Calculated properties

r2SCAN+rVV10 run on příbramite (CuSbSe2) (Pnma), (102) surface, ending in Se over 2 Cu finished: E_CBM − ESS (lowest unoccupied surface state) = 0.23 eV, mean tensile surface stress (τ11 + τ22)/2 = -0.2 N/m
r²SCAN run on low-temperature Ru2Ge3(100) slab, outermost layer Ge, subsurface Ge and Ru finished: E_vac − EF = 4.77 eV
r2SCAN with HSE06 band edges run on Ge(SeO3)2 (No. 14), hydrogen interstitial, growth conditions most conducive to defect formation finished: energy of formation for net charge +1 with the electron chemical potential at the VBM = -1.62 eV, energy of formation for net charge 0 with the electron chemical potential at the VBM = 1.59 eV, energy of formation for net charge -1 with the electron chemical potential at the VBM = 5.79 eV
r²SCAN run on Mg2NF (I41/amd), (100) surface, ending in Mg2NF over Mg2NF finished: surface formation energy = 1.08 J/m²
r2SCAN with HSE06 band edges run on Sc2In4O9 (No. 165), indium vacancy, 4d (1/3, 2/3, z) with z = 0.02, growth limit where the defect's ΔHf is lowest (remark: further charges may be stable) finished: ΔHf (EF = E_VBM + Eg/2) = 4.58 eV
HSE run on K2CdPb(001) slab (No. 63), outermost layer K2Pb, subsurface Cd, from the bulk band edges finished: valence band maximum below the vacuum level = 2.86 eV
r²SCAN run on chalcocyanite (CuSO4), (010)-oriented surface, outermost layer a half layer of O, subsurface a half layer of SO2, a half layer of O and Cu finished: surface formation energy = 0.64 J/m²
r2SCAN+rVV10 run on Ba2P7Br(100) slab (No. 11), outermost layer Ba, subsurface Br, from the bulk band edges finished: valence band maximum below the vacuum level = 3.96 eV
DD-RSH-CAM run on Er2HfS5 (No. 62), hydrogen interstitial (remark: 4f levels left out) finished: (1+/1-) level relative to the valence band maximum = 1.59 eV, (1+/1-) level's depth below the conduction band minimum = 0.58 eV
r²SCAN run on Ag3Ga2AlSe6 (No. 82), neutral gallium vacancy, 2d site (0, 0.5, 0.75), under Ga-rich conditions finished: E_f = 3.93 eV
r2SCAN+rVV10 run on KCeSiS4(010) slab (No. 11), outermost layer a half layer of S, subsurface KCeSiS2 finished: energy of occupied surface states above the valence band maximum = 0.15 eV, mean tensile surface stress (τ11 + τ22)/2 = -0.1 N/m
r2SCAN with HSE06 band edges run on ZnSnF6 (No. 148), interstitial fluorine finished: (1+/0) level relative to the valence band maximum = 1.16 eV, (1+/0) level's depth below the conduction band minimum = 5.20 eV, (0/1-) level relative to the valence band maximum = 2.39 eV, (0/1-) level's depth below the conduction band minimum = 3.97 eV
r²SCAN run on TiW3 (No. 225), dilute V solute (remark: it replaces Ti; with a chemical potential of 0.0 eV for the replaced atom) finished: solution enthalpy referenced to the pure solute element = -0.19 eV
r²SCAN run on Ba2Sc2(B2O5)(BO3)2 (No. 15) finished: energy above hull (E_hull) = 0.0 meV per atom, E_coh = 6.75 eV per atom, ρ = 4.14 g/cm³
HSE run on RbSmO2 (No. 166), interstitial rubidium (remark: further charges may be stable; 4f levels left out) finished: (1+/0) level relative to the valence band maximum = 4.90 eV, (1+/0) level's depth below the conduction band minimum = 0.03 eV
r²SCAN run on CsUVO6(100) slab (No. 14), outermost layer Cs, subsurface O, from the bulk band edges finished: conduction band minimum below the vacuum level = 3.06 eV